We ran r2SCAN+SOC on Ag2Cl6SnSr (R3) and found that its me* is 1.31 mₑ.
We ran HSE06 on CsIrO2 (P-3m1) and found that its me* is 0.46 mₑ.
We ran r2SCAN on Sc2InYN4 (P2/m) and found that its me* is 0.33 mₑ.
When AsN6Sb (R3) is calculated with r2SCAN, the me* is 3.46 mₑ.
We ran MGGAC on AsB4NP2 (R3m) and found that its me* is 0.32 mₑ.
When In4AlP5 (I-4m2) is calculated with PBEsol, the me* is 0.08 mₑ.
We ran HSE06 on Ag2ZnGeSe3S (Cm) and found that its me* is 0.13 mₑ.
When HgI4Mg2 (R-3m) is calculated with r2SCAN, the me* is 0.45 mₑ.
When Ag2GaSe4Y (I-4) is calculated with PBEsol, the me* is 0.20 mₑ.
We ran LDA on ordered InP0.875As0.125 (R3m) (remark: doubtful: the gap is so narrow that the bands may be inverted) and found that its me* is 0.03 mₑ.
When BeHg4Te5 (I-4) is calculated with r2SCAN (remark: doubtful: the gap is so narrow that the bands may be inverted), the me* is 0.02 mₑ.
We ran r2SCAN-L on Cs2NaAsBr5Cl (I4mm) and found that its me* is 0.48 mₑ.